First-principles data

a-SiO2 slab with 4.1 surface OH per nm², reaction [C4H9O3P]H* + HfI4 → [C4H9O3P]HfI3* + HI at a full inhibitor layer of butylphosphonic acid (bound by BuPO3H2 + OH* → PC4H10O3* + H2O; 3.4 per nm²), less one molecule per cell,, 1.45 nm² surface unit cell; optB88-vdW//r²SCAN+rVV10 (remark: not checked against measurements; from a constrained structure, not a true saddle; one patch of a glass that a learned potential made; the products lie above the transition state; the slab has a lower form); transition-state energy (relative to the separated reactants): -1.85 eV
a-InGaZnO4 (low density, 5.24 g/cc), Ga atom (neighbours O at 1.81, 1.82 and 1.82 Å; H at 1.72 Å; nearest metal Ga at 3.22 Å; 1.72 Å from the defect) at an O vacancy holding two H (charge +2; as one H on metal and a hydroxyl; the missing O was bonded to 2 Ga and 2 Zn; nearest metals Ga at 1.8 Å, Ga at 1.9 Å, Zn at 2.6 Å, Zn at 3.4 Å and Zn at 3.6 Å); r2SCAN (remark: not checked against measurements; a learned potential made the glass; includes a lasting rearrangement of the glass; without the cell's charged background, about 0.2 eV higher per unit of positive charge; with the core hole its sign may differ); initial-state Ga 1s binding-energy shift (relative to its element's mean in the defect-free film): 0.40 eV; initial-state Ga 1s binding-energy shift (relative to the same atom without the defect): 0.41 eV